Computed values

Within DFT-r2SCAN, CaLa2Cu6 (space group P6/mmm) is found to have a magnetic moment of 0.00 μB/atom. Within r2SCAN+rVV10, Na3Sn4S8 (space group C2/m) is found to have a plasma frequency along the a axis of 3.09 eV, an intraband plasma frequency for b-axis polarisation of 2.81 eV, a ħω_p,c of 1.62 eV and a largest principal value of the plasma frequency tensor of 3.09 eV. Within DFT-r2SCAN, Y2AuTe (space group Cmcm) is found to have an E_form of -1.25 eV per atom. Ga2SiTe (space group I-42d) was studied in HSE06, of the electrons alone, at long wavelengths, where its birefringence δ equals 0.032 and its real part of the refractive index equals 3.394. Nd4ZnTe3 (space group Pm-3m) was studied in r2SCAN+rVV10, where its E_form equals -1.34 eV per atom. K3EuV2O8 (space group P21/m) was studied in DFT-r2SCAN, where its density ρ equals 3.79 g cm⁻³, its energy relative to competing phases equals -39 meV atom⁻¹ and its crystal binding energy relative to isolated atoms equals 5.31 eV per atom. Within DFT-r2SCAN, the (112) surface of Ti2CoAl8 (space group P4/mmm) (no spin) is found to have a surface energy γ of 1.51 J m⁻². the HoPt4 (1 2 1) surface (space group Imma) was studied in DFT-r2SCAN, where its surface energy γ equals 1.73 J m⁻². MnCoGe4 (space group I4/m) was studied in DFT-r2SCAN, where its density ρ equals 7.40 g cm⁻³, its energy relative to competing phases equals 163 meV atom⁻¹, its crystal binding energy relative to isolated atoms equals 3.87 eV per atom and its DOS at EF equals 0.23 per eV per atom. Within DFT-r2SCAN, the Ta4Ru (01-12) surface (space group R-3m) is found to have a surface energy γ of 2.93 J m⁻². Within r2SCAN, with HSE06's ε∞, FeZrSbO6 (space group P21/c) is found to have a static relative permittivity of 21.4. The (113) surface of Fe5Pd7 (space group P4/mmm) was studied in DFT-r2SCAN, where its E_vac − EF equals 4.70 eV.